Q: What does DFT (PBEsol) give for tetragonal K$_2$PBr$_5$ in I4mm?
A: The hole mass (harmonic mean over directions) is 2.185 m_e, the shear modulus (Hill average) is 7.08 GPa, the Young's modulus (Hill average) is 17.93 GPa, the elastic constant C11 is 21.99 GPa and the elastic constant C12 is 7.15 GPa.

Q: What does TASK give for tetragonal MgAg$_2$TiSe$_4$ in I$\bar{4}$?
A: The hole mass (harmonic mean over directions) is 1.016 m_e.

Task: estimate the r2SCAN meta-GGA result for Al5P3Se3 in Pmm2.
Answer: hole mass (harmonic mean over directions) 0.839 m_e

Task: estimate the DFT (PBEsol) result for Mg2HgN2 in C2/m (remark: doubtful).
Answer: hole mass (harmonic mean over directions) 1.292 m_e

Task: estimate the DFT (PBEsol) result for Ca2AgAlTe4 in I-42m (remark: doubtful).
Answer: hole mass (harmonic mean over directions) 2.287 m_e

Q: What does BEEF-vdW give for CsK2P in Fm-3m (remark: doubtful)?
A: The hole mass (harmonic mean over directions) is 0.516 m_e.

Q: What does r2SCAN meta-GGA give for tetragonal Hg$_2$CuSbS$_4$ in I$\bar{4}$2m?
A: The hole mass (harmonic mean over directions) is 0.869 m_e.

Q: What does mBJ give for orthorhombic Ba$_2$PbSrO$_4$ in Cmmm (remark: doubtful)?
A: The hole mass (harmonic mean over directions) is 0.951 m_e.

Q: What does DFT (PBEsol) give for tetragonal CsAgZnTe$_2$ in I$\bar{4}$m2?
A: The hole mass (harmonic mean over directions) is 0.339 m_e.

Task: estimate the SCAN+rVV10 result for KBO2 in I-42d.
Answer: hole mass (harmonic mean over directions) 1.479 m_e

Task: estimate the r2SCAN meta-GGA result for tetragonal LaMgAsO in P4/nmm (remark: doubtful).
Answer: hole mass (harmonic mean over directions) 0.494 m_e

Task: estimate the DFT-LDA result for ZnScGaSe3Te in P1 (remark: doubtful).
Answer: hole mass (harmonic mean over directions) 1.516 m_e

Task: estimate the DFT (PBEsol) result for orthorhombic Cu$_2$MnZrTe$_4$ in Fmm2 (remark: doubtful).
Answer: hole mass (harmonic mean over directions) 0.982 m_e

Q: What does TASK give for orthorhombic LiZrNO in Pmmn (remark: doubtful)?
A: The hole mass (harmonic mean over directions) is 0.444 m_e.

Q: What does DFT (PBEsol) give for tetragonal CsK$_4$CuO$_2$S in P4/mmm (remark: doubtful)?
A: The hole mass (harmonic mean over directions) is 3.390 m_e.

Q: What does rev-vdW-DF2 give for orthorhombic K$_3$RbPd$_2$H$_4$ in Amm2?
A: The hole mass (harmonic mean over directions) is 1.278 m_e.

Q: What does DFT-LDA give for rhombohedral RbOsF$_6$ in R$\bar{3}$m (remark: doubtful)?
A: The hole mass (harmonic mean over directions) is 7.460 m_e.

Q: What does DFT-LDA give for cubic LiTaOsSn in F$\bar{4}$3m?
A: The hole mass (harmonic mean over directions) is 0.481 m_e.

Q: What does r²SCAN+SOC give for monoclinic Na$_3$La$_3$S$_3$Te$_2$Se in Cm?
A: The hole mass (harmonic mean over directions) is 0.837 m_e.

Task: estimate the mBJ result for tetragonal AuAsO$_4$ in I$\bar{4}$ (remark: doubtful).
Answer: hole mass (harmonic mean over directions) 6.121 m_e

Q: What does DFT (PBEsol) give for triclinic NaLi$_2$H$_3$I$_2$ClBr$_3$ in P1 (remark: doubtful)?
A: The hole mass (harmonic mean over directions) is 3.695 m_e.

Task: estimate the TASK result for trigonal GaAlAsSb in P3m1.
Answer: hole mass (harmonic mean over directions) 0.207 m_e

Q: What does DFT (PBEsol) give for LiInS2 in I41/amd (remark: doubtful)?
A: The hole mass (harmonic mean over directions) is 0.651 m_e.

Q: What does r2SCAN meta-GGA give for CdScGaSe2Te2 in C2 (remark: doubtful)?
A: The hole mass (harmonic mean over directions) is 0.930 m_e.